At the DFT-r2SCAN level, GaAlF6 [R-3] (remark: without LO-TO splitting) shows a highest phonon wavenumber at q = 0 (without LO–TO splitting) of 681 cm⁻¹.
At the r2SCANh level, tri-alpha-PbO2-type ZnTa2O6 (remark: without LO-TO splitting) shows a highest phonon wavenumber at q = 0 (without LO–TO splitting) of 910 cm⁻¹.